First-principles data

GdNiAl(10-10) slab in P-62m, No. 189, 5.9 Å film | PBEsol | net moment 2.41 μB per atom
MnGaSn, slab cut parallel to the (001) plane, about 12 Å thick, with Ge for the outermost Sn | HISS | net moment 1.32 μB per atom
Fe8Si(101) slab in I4/mmm, No. 139, 9.3 Å film | HISS | net moment 2.56 μB per atom
Zr4FeCu3(110) slab in P4/mmm, No. 123, 6.8 Å film | PBEsol | net moment 0.00 μB per atom
Rh3CoAl4 in P4/mmm, No. 123 | v2-sregTM | net moment 0.05 μB per atom
BaCrS3 in P63/mmc, No. 194 | HSE06 | net moment 0.40 μB per atom
VFe2Sn3 in Cmmm, No. 65 | r²SCAN | net moment 1.04 μB per atom
RuCo2Al, (110) film, about 8 Å thick, with Ga for the outermost Al | r²SCAN | net moment 1.15 μB per atom
erbium orthovanadate in I41/a, No. 88 | PBEsol | net moment 0.50 μB per atom
BaFe2H6(10-11) slab in P6/mmm, No. 191, 9.2 Å film | HSE06 | net moment 0.62 μB per atom
NiGeO3(11-20) slab in R-3, No. 148, 9.9 Å film | HSE06 | net moment 0.40 μB per atom
CrIr4, (110) film, about 8 Å thick ({210} on the underlying cubic axes) | LDA | net moment 0.08 μB per atom